Computed values

Crystal & System & Method & Remark & Result \\
\hline
clean Cu(111) surface & reaction C2F3O2* + H2 → CF3COOH + H* at a full inhibitor layer of CF3COOH (bound by CF3COOH → C2O2F3* + ½ H2; 6.1 per nm²), 1.48 nm² supercell & r²SCAN+rVV10 & this method missed its lab check on layers' densities and losses & ΔE‡ (from the adsorbed state) 0.72 eV; E_TS relative to the separated reactants 0.69 eV; reaction energy from the separated reactants to the adsorbed products -0.11 eV; reaction energy from the separated reactants to the separated products 0.80 eV; desorption energy of the gaseous by-product 0.91 eV \\
bare W(110) & tetrakis(dimethylamido)hafnium adsorbed on a full inhibitor layer of (tert-butyl)(dimethylamino)dimethylsilane (bound by SiMe2(tBu)(NMe2) → SiC8H20N* + ½ H2; 2.0 per nm²), less one molecule per cell,, 1.48 nm² cell & r²SCAN+rVV10 & - & d(Hf_ads–W_surf), shortest 3.50 Å; d(C_ads–W_surf), shortest 2.67 Å; d(N_ads–W_surf), shortest 2.28 Å; height of the precursor Hf atom above the topmost heavy atom of the undisturbed layer -2.4 Å; Bader charge of the adsorbate -0.18 e \\